Task: estimate the r²SCAN+rVV10 result for a W atom (bonded to 6 C) of intact adsorbed W(CO)6 on clean (0001) surface of β-Si$_3$N$_4$ (adsorbed at a surface density of 0.67 × 10¹⁴ per cm²) (remark: the surface is metastable, as it has a lower form).
Answer: smallest bonded W–C distance 2.05 Å, largest bond length d(W–C) 2.12 Å and vertical distance above the highest heavy atom of the adsorbate-free surface 2.3 Å